At the evGW0@r2SCAN level, triclinic ordered MgAs$_{0.5}$P$_{3.5}$ (space group P1, No. 1) shows a median optical transition energy of 5.358 eV.
At the DFT-PBEsol level, the (100) tetragonal Al$_2$CuNiLa surface (space group P4/nmm, No. 129) (slab thickness = 6.3 Å) shows a surface energy σ of 1.41 J m-2.
According to PBEsol+DMFT, a neutral V vacancy in Ta5VCN5 (space group P3m1) (48-atom cell) has a largest local d moment surviving at long times in the paramagnet of 0.497 μ_B and a maximum equal-time d-shell moment of 1.744 μ_B.
At the DFT-r2SCAN level, tetragonal Ga$_2$In$_2$Mg (space group P4/mbm, No. 127) shows a N(E) within ~0.2 eV of E$_F$ of 0.483 states/eV per atom.